Task: estimate the PBEsol result for Mn4PtPdNi2 in Cmmm (pressurized to 10 GPa).
Answer: unit-cell edge length a 5.088 Å, length of lattice vector b 10.05 Å, lattice parameter c 3.564 Å, crystallographic density Dx 11.64 g cm⁻³ and average nearest-neighbor distance ⟨dNN⟩ 2.401 Å